Computed values

amorphous SiO2 with 4.1 OH per nm², reaction O-H* + O-NbCl4* → (O)2NbCl3* + HCl (later ligand exchange; following O-H* + NbCl5 → O-NbCl4* + HCl; the grafted Nb is bonded to one O and one OH of the surface), 1.45 nm² cell by transition-state theory on HSE06-D3(BJ)//r²SCAN+rVV10 (remark: r2SCAN+rVV10 missed its lab check on barriers; a higher saddle may lie on the way; one patch of a glass that a learned potential made; the products lie above the transition state) -> log₁₀ of the first-order rate constant for barrier crossing at 100 °C, in s⁻¹ 5.9, log₁₀ of the first-order rate constant for barrier crossing at 200 °C, in s⁻¹ 7.3, log₁₀ of the first-order rate constant for barrier crossing at 300 °C, in s⁻¹ 8.1, log₁₀ of the first-order rate constant for barrier crossing at 400 °C, in s⁻¹ 8.8